{"compound": "wurtzite ZnO", "space_group": "P63mc", "system": "In on Zn's site next to a vacancy of Zn, charge +1, spin 1, about Cs symmetry, nucleus: Zn with 4 O at 1.94 to 2.00 Å, 2.0 Å from the atom with the most spin, mean of 2 alike, the higher in isotropic coupling's size of 2 such", "method": "PBEsol on HSE06 geometries", "⁶⁷Zn quadrupolar coupling constant C_Q [MHz]": 11.9, "spin density integrated over the atom's Voronoi cell [electrons]": 0.018}